DFT results

r²SCAN+SOC + Boltzmann transport with a constant mean free path run on tetragonal BaAg2Sn2 (I4/mmm), DFT-r2SCAN optimised crystal structure (remark: the same calculation in r2SCAN missed its lab check) finished: nH(295 K) from the magnitude of the mean Hall coefficient = 13.4 ×10²² cm⁻³, Hall mobility μH at 295 K per nanometer of mean free path = 0.275 cm2/V·s
r²SCAN+rVV10 run on α-cristobalite SiO2(101) with 4.9 single silanols per nm², gain peak (mostly the Si-H stretch of SiH3 bonded to O; the higher in wavenumber of 2 such) in the infrared difference spectrum (after less before, reacting groups only, field normal to the surface, 20 cm-1 line width) of the step O-H* + SiH3(NiPr2) → O-SiH3* + HNiPr2, 1.6 nm² cell (remark: not checked against measurements; the product may have lower forms) finished: IR intensity gain per cell, expressed as a single line of equal peak height = 24 km/mol
r²SCAN+rVV10 run on tetragonal (P42/nmc) ZrO2 with La on 6.25% of the cation sites, compensating vacancies on 1.56% of the O sites and uncompensated vacancies on 1.56% of the O sites, stress-free, one quasi-random Zr30La2O62 cell finished: density (ρ) = 6.079 g/cm3, effective polar phonon frequency = 206 1/cm
r²SCAN ΔSCF on r²SCAN+rVV10 geometries run on bare (100)-oriented germanium surface with asymmetric dimers in a primitive (2×2) pattern, surface Ge atom (bonded to H and 3 Ge; 0.7 Å below the adsorbate-free surface's top heavy atom) beside reacted B2H6 (rearranged), surface coverage 0.78 nm⁻² (remark: its lab check passed, but had no case like this; a 3p hole stands in for the 3d one; other products may be lower) finished: Ge 3d5/2 XPS peak position on a binding-energy scale zeroed at the adsorbate-free surface's vacuum level and calibrated with one measured line = 34.12 eV, XPS chemical shift of Ge 3d5/2 from the substrate component = 0.32 eV, initial-state term of ΔEB(Ge 3d5/2) relative to the substrate line = 0.22 eV, screening component of the substrate-referenced germanium 3d5/2 binding-energy shift = 0.10 eV